DFT results

| Compound | Space group | System | Method | Remark | Result |
|---|---|---|---|---|---|
| Ti$_{4}$Al$_{2}$CO | P$\bar{3}$m1 | - | DFT-r2SCAN | without scattering by electrons; metallic, and in good metals electrons carry most of the heat; the lattice part leaves out scattering by electrons, so may be too high | lattice contribution to the thermal conductivity along a at 300 K (Boltzmann transport, r2SCAN functional) 28.22 W m-1 K-1; b-axis κ$_{l}$ at T = 300 K obtained by solving the BTE with the r²SCAN functional 28.22 W m-1 K-1; κ$_{ph}$ ∥ c (300 K, BTE, r2SCAN) 12.28 W m-1 K-1; κ$_{L}$ (avg., isotopically pure, 300 K, r2SCAN-BTE) 24.54 W m-1 K-1; largest eigenvalue of κ$_{lat}$ (r2SCAN, phonon BTE, T = 300 K) 28.22 W m-1 K-1 |
| half-Heusler MgAuSn | F$\bar{4}$3m | - | Ziman's formula (on r2SCAN's electron-phonon coupling, with PBEsol's spin-orbit correction) | - | relative increase in electron-phonon resistivity with temperature at 300 K in r²SCAN (spin-orbit correction included, if any) 0.355 % per K |
| HoMnAl | Imma | - | DFT-r2SCAN | - | density 6.96 g/cc; ΔE vs. competing phases -17 meV/atom; density of states at the Fermi level 0.79 per eV per atom |
| TaPt | P4/mmm | - | the Boltzmann equation for a metal (on r2SCAN's electron-phonon coupling, with PBEsol's spin-orbit correction) | - | electron λ$_{mfp}$ (300 K, r2SCAN, any SOC correction applied) 9.1 nm; intrinsic (phonon-limited) resistivity ρ$_{e}$-ph at T = 300 K (r²SCAN plus SOC correction, if any) 11.00 uOhm cm; line resistivity at 8 nm linewidth and 300 K (square cross-section, r2SCAN with any spin-orbit coupling correction) 16.2 uOhm cm; τ$_{Drude}$ (300 K, r2SCAN, SOC-corrected where applicable) 11.0 fs; resistivity anisotropy ρ$_{max}$/ρ$_{min}$ 1.02; phonon-limited resistivity along the most conductive direction at 300 K 10.88 uOhm cm |
| ZnNiGe$_{2}$O$_{6}$ | C2/c | - | r2SCAN+U | - | enthalpy of formation -1.75 eV atom⁻¹ |
| Zn$_{3}$Al$_{2}$Te$_{6}$ | C2 | - | HSEsol | - | average volume per atom 29.2 Å³/atom |
| Ruddlesden–Popper Ba$_{3}$Zr$_{2}$O$_{7}$ | - | - | DFT-r2SCAN | - | lattice contribution to the thermal conductivity along a at 300 K (Boltzmann transport, r2SCAN functional) 3.71 W m-1 K-1; b-axis κ$_{l}$ at T = 300 K obtained by solving the BTE with the r²SCAN functional 3.71 W m-1 K-1; κ$_{ph}$ ∥ c (300 K, BTE, r2SCAN) 1.97 W m-1 K-1; phonon mean free path at 50% cumulative lattice thermal conductivity at 300 K (BTE, r2SCAN) 3.9 nm; κ$_{L}$ (avg., isotopically pure, 300 K, r2SCAN-BTE) 3.14 W m-1 K-1; four-phonon contribution to the total scattering rate of heat-carrying phonons at 300 K (BTE, r2SCAN) 20.7 % |
| Rb2Li2GeO4 | P-1 | - | TASK | - | computed offset of the lowest direct gap above the band gap from the TASK meta-GGA 0.09 eV |
| Sn2Sb2Se5 | P-3m1 | - | DFT-HSE06 | - | computed lowest direct bandgap 0.65 eV; density 5.68 g/cc; ΔE vs. competing phases 42 meV/atom |
| Sr2Cd15Sn2 | R-3m | - | DFT-r2SCAN | - | G 24 GPa; modulus of elasticity 63 GPa |
| K$_{2}$SnSb | Pbcm | - | G0W0@r2SCAN | - | G0W0 electron lifetime at 2 eV 4.2 fs; inelastic mean free path of electrons at 2 eV from one-shot GW 1.4 nm; inelastic mean free path of electrons at 5 eV from one-shot GW 0.6 nm; hot-hole lifetime at 2 eV (G0W0) 5.5 fs; inelastic scattering length of holes at 2 eV in the G0W0 approximation 1.0 nm |
| In$_{4}$S | I4/m | (321) slab | r2SCAN+rVV10 | - | surface energy γ 0.43 J/m^2 |